First-principles data

## β-Ga2O3(100) slab in vacuum (6 cation layers, bulk space group C2/m), indexed on a 12.2 × 3.0 × 5.8 Å cell, 2×1 cell, bare, doped with 1 Si for Ga and 1 N for O per 35 Å² cell, dopants in the second cation layer
r²SCAN+rVV10 results
remark: not checked against measurements
solution energy (taking up α-cristobalite and NH3 and giving off β-Ga2O3 and H2O): 1.993 eV per Si
vacuum-level offset of the doped film minus that of the undoped film (dopant-side face relative to the opposite face): -0.68 eV

## isolated slab with 6 metal-atom layers built from bulk ferroelectric Pca21 Hf0.5Zr0.5O2 in the (111) orientation, polar axis c, Hf and Zr in alternate planes, 1×2 cell, with 2 × (OH⁻ added on the positive face and H⁺ added on the negative face), doped with 1 Si for Hf per 91 Å² cell, dopants in the outermost cation layer at the polarization's positive face
LDA on r²SCAN+rVV10 geometries results
remark: not checked against measurements; includes a lasting rearrangement of the host
dissolution energy of SiO2 (α-cristobalite) with formation of monoclinic HfO2: 0.303 eV per Si

## substrate-free TiO2 film (tetragonal rutile, P42/mnm) with (110) orientation and 6 layers of cations, 2×1 cell, bare, doped with 1 Si for Ti per 38 Å² cell, dopants in the outermost cation layer
one-shot HSE06 on r²SCAN+rVV10 orbitals and geometries results
remark: not checked against measurements
solution energy (taking up α-cristobalite and giving off rutile TiO2): 1.273 eV per Si

## freestanding (101)-oriented tetragonal ZrO2 (P42/nmc) thin film with a thickness of 6 cation layers, indexed on a 3.6 × 3.6 × 5.2 Å cell, 1×2 cell, bare, doped with 1 Si for Zr per 91 Å² cell, dopants in the middle layers
one-shot HSE06 on r²SCAN+rVV10 orbitals and geometries results
remark: not checked against measurements
dissolution energy of SiO2 (α-cristobalite) with formation of monoclinic ZrO2: 1.053 eV per Si